Within Meep, on r2SCAN, AlCu7 [Fm-3m, No. 225] is found to have a wire-grid extinction ratio at 365 nm of 21.4 dB and a wire-grid transmittance at 365 nm of 64 %.
Within Meep, on r2SCAN, Cu5Pd7La [Imm2, No. 44] is found to have a wire-grid extinction ratio at 365 nm of 29.4 dB and a wire-grid transmittance at 365 nm of 67 %.
Al2Sc6O [Fm-3m, No. 225] was studied in Meep, on r2SCAN, where its wire-grid extinction ratio at 365 nm equals 17.1 dB and its wire-grid transmittance at 365 nm equals 63 %.
Ga3CuHf2 [P3m1, No. 156] was studied in Meep, on r2SCAN, where its wire-grid extinction ratio at 365 nm equals 40.0 dB and its wire-grid transmittance at 365 nm equals 63 %.
Within Meep, on r2SCAN with the gap of HSE06, Ni3TeO6 [R3] is found to have a wire-grid extinction ratio at 365 nm of 0.2 dB and a wire-grid transmittance at 365 nm of 96 %.
Within Meep, on r2SCAN, W7Ti [P4/mmm, No. 123] is found to have a wire-grid extinction ratio at 365 nm of 38.2 dB and a wire-grid transmittance at 365 nm of 64 %.
In3Zr5C [P63/mcm, No. 193] was studied in Meep, on r2SCAN, where its wire-grid extinction ratio at 365 nm equals 23.5 dB and its wire-grid transmittance at 365 nm equals 65 %.
Within Meep, on r2SCAN, HfZr3N4 [Pm-3m] is found to have a wire-grid extinction ratio at 365 nm of 0.0 dB and a wire-grid transmittance at 365 nm of 39 %.
Within Meep, on r2SCAN with the gap of HSE06, VZn2O4 [Imma, No. 74] is found to have a wire-grid extinction ratio at 365 nm of 1.3 dB and a wire-grid transmittance at 365 nm of 93 %.
InCo2Mg2 [P4/mbm, No. 127] (gap: own, wavelength: 365, period: 100, width: 30, height: 150) was studied in Meep, on r2SCAN with the gap of VASP's r2SCAN, where its wire-grid extinction ratio at 365 nm equals 31.1 dB and its wire-grid transmittance at 365 nm equals 69 %.
Within Meep, on r2SCAN+rVV10, hcp zinc metal [P63/mmc, No. 194] is found to have a wire-grid extinction ratio at 365 nm of 32.1 dB and a wire-grid transmittance at 365 nm of 85 %.
PbSc [P4/mmm, No. 123] was studied in Meep, on r2SCAN, where its wire-grid extinction ratio at 365 nm equals 29.1 dB and its wire-grid transmittance at 365 nm equals 66 %.